We ran RPA@r²SCAN on GaAl2Li3S6 (Cm) (remark: doubtful: it includes the strain energy of another functional's geometry) and found that its E_mix (ref. LiAlS2 and LiGaS2, both R3m) is 2.297 meV atom⁻¹.